Calculated properties

vanadium iron antimonide (VFeSb) in #164 / DFT (r2SCAN) / G: 47.4 GPa / Young's modulus: 123 GPa / Poisson's ratio ν: 0.30 / calculated density: 7.83 g/cm^3 / modulus of hydrostatic compression: 89.0 GPa / AU: 2.2
La2Au3Ga4Al intermetallic in #115 / DFT (r2SCAN) / G: 32.0 GPa / Young's modulus: 86.6 GPa / AU: 0.51
strontium gold indium germanide (Sr2Au3InGe4) in #115 / DFT (r2SCAN) / G: 22.2 GPa / AU: 0.17
La2RhGa10 intermetallic in #139 / DFT (r2SCAN) / G: 28.2 GPa / Young's modulus: 76.1 GPa / AU: 0.44
CoP2O7 in P21 / r2SCAN+U / G: 52.3 GPa / Young's modulus: 129 GPa / Poisson's ratio ν: 0.24 / calculated density: 3.36 g/cm^3 / modulus of hydrostatic compression: 76.1 GPa
Cs2Na(CO3)2 in R-3m / DFT (r2SCAN) / G: 7.6 GPa / Young's modulus: 20.9 GPa / Poisson's ratio ν: 0.37 / modulus of hydrostatic compression: 22.6 GPa / AU: 1.8 / Pugh's ductility index (B/G): 3.43
YScFe4 in F-43m / DFT (r2SCAN) / G: 18.2 GPa / Young's modulus: 51.6 GPa / AU: 29
CaHf2Ir3 intermetallic in #123 / DFT (r2SCAN) / G: 53.6 GPa / Young's modulus: 143 GPa / Poisson's ratio ν: 0.33 / calculated density: 14.6 g/cm^3 / modulus of hydrostatic compression: 141 GPa / AU: 0.35